Simulation summary

PBEsol on HSE06 geometries predicts that a missing N atom in GaN (charge 0, spin 1/2, about Cs symmetry, nucleus: Ga with 4 N at 1.94 to 1.96 Å, 6.05 Å from the atom with the most spin, mean of 2 alike) (remark: the isotropic part lacks core polarization) has an isotropic ⁶⁹Ga hyperfine coupling a of 32.2 MHz and an axial ⁶⁹Ga hyperfine coupling b (A∥ = a + 2b) of 2.20 MHz.
r2SCAN on HSE06 geometries predicts that a complex of a missing Ga atom and Ga-site Al in monoclinic Ga2O3 (charge -1, spin 1, on the Ga site with 4 O at a mean 1.84 Å and the Ga site with 4 O at a mean 1.84 Å, about C2h symmetry, nucleus: Ga with 4 O at 1.82 to 1.86 Å, 4.28 Å from the atom with the most spin, mean of 2 alike) (remark: the isotropic part lacks core polarization; in a test radical the isotropic part was over 25% off the all-electron value) has an isotropic ⁶⁹Ga hyperfine coupling a of -2.90 MHz and an axial ⁶⁹Ga hyperfine coupling b (A∥ = a + 2b) of 0.21 MHz.
PBEsol on HSE06 geometries predicts that Li on Zn's site next to N on O's site in InGaZnO4 [P2/m] (Ga and Zn ordered in rows, charge +3, spin 1/2, on the O site with 2 Ga and 2 Zn at a mean 1.99 Å, about C1 symmetry, nucleus: Ga with 5 O at 1.86 to 2.12 Å, 3.25 Å from the atom with the most spin) (remark: the isotropic part lacks core polarization) has an isotropic ⁶⁹Ga hyperfine coupling a of 47.0 MHz and an axial ⁶⁹Ga hyperfine coupling b (A∥ = a + 2b) of 3.45 MHz.
PBEsol on HSE06 geometries predicts that interstitial C in zinc-blende GaAs [F-43m] (charge 0, spin 1, about Cs symmetry, nucleus: Ga with 1 C at 1.97 Å and 3 As at 2.43 to 2.54 Å, 1.97 Å from the atom with the most spin, the higher in isotropic coupling's size of 2 such) (remark: the isotropic part lacks core polarization) has an isotropic ⁶⁹Ga hyperfine coupling a of 103 MHz and an axial ⁶⁹Ga hyperfine coupling b (A∥ = a + 2b) of 4.32 MHz.